Simulation summary

a 4-atom Pd cluster on bare AlN(10-10), unreacted with the surface | DFT-PBEsol (remark: the same calculation in r2SCAN+rVV10 missed its lab check) | energy of the heaped or upright form less the flat-lying form 0.06 eV
NiAl(110)-supported Ir_3 cluster (bare support), unreacted with the surface | r2SCAN+rVV10 (remark: this method missed its lab check) | energy of the heaped or upright form less the flat-lying form 2.08 eV
W 3-atom cluster supported on TiN(111) with a complete O layer occupying the next layer of N sites, unreacted with the surface | DFT-PBEsol (remark: the same calculation in r2SCAN+rVV10 missed its lab check; rests on an intact structure that is metastable against reacting with the surface; an idealized termination) | energy of the heaped or upright form less the flat-lying form -0.32 eV
a 5-atom W cluster on bare θ-TaN(0001), ending in Ta, unreacted with the surface | DFT-PBEsol (remark: the same calculation in r2SCAN+rVV10 missed its lab check; a larger cell may hold a lower, longer shape) | energy of the heaped or upright form less the flat-lying form 1.29 eV
Ag_4 on α-cristobalite SiO2(101) with 4.9 F/nm², unreacted with the surface | DFT-PBEsol (remark: the same calculation in r2SCAN+rVV10 missed its lab check) | energy of the heaped or upright form less the flat-lying form -0.01 eV
5-atom Pd cluster on the Mo(110) surface, unreacted with the surface | r2SCAN+rVV10 (remark: this method missed its lab check) | energy of the heaped or upright form less the flat-lying form 1.72 eV
6-atom gold cluster supported on bare β-Si3N4(0001), unreacted with the surface | HSE06+D3(BJ)//r2SCAN+rVV10 (remark: the same calculation in r2SCAN+rVV10 missed its lab check; the surface is metastable, as it has a lower form; the flat form isn't level) | energy of the heaped or upright form less the flat-lying form -0.22 eV
W3 cluster adsorbed on monolayer MoS2, unreacted with the surface | r2SCAN+rVV10 (remark: this method missed its lab check; rests on an intact structure that is metastable against reacting with the surface) | energy of the heaped or upright form less the flat-lying form 0.14 eV
5-atom Ru cluster on the Cu(100) surface, unreacted with the surface | DFT-PBEsol (remark: the same calculation in r2SCAN+rVV10 missed its lab check; the program warned about an electronic state; its magnetic state differs between methods) | energy of the heaped or upright form less the flat-lying form -0.03 eV
a 4-atom Ru cluster on bare WC(0001), ending in W, unreacted with the surface | r2SCAN+rVV10 (remark: this method missed its lab check; a larger cell may hold a lower, longer shape) | energy of the heaped or upright form less the flat-lying form 2.34 eV
Cu_4 cluster on clean Si-Co-Si-trilayer-terminated CoSi2(111), unreacted with the surface | r2SCAN+rVV10 (remark: this method missed its lab check; the flat form isn't level) | energy of the heaped or upright form less the flat-lying form 2.36 eV
5-atom Zn nucleus on H-terminated Si(111) (1 H per top Si), unreacted with the surface | r2SCAN+rVV10 (remark: this method missed its lab check; the flat form isn't level) | energy of the heaped or upright form less the flat-lying form -0.17 eV